Computed values

At the HSE06 hybrid DFT level, Cu substituting for Si at the Σ19 (331)[1-10] symmetric tilt grain boundary in diamond-cubic Si (charge state 0, one solute atom per 0.97 nm²) (remark: not checked against measurements; its electronic state is unsure) shows a segregation energy at the most stable site, relative to a substitutional site in bulk Si (negative = favorable segregation) of -0.51 eV.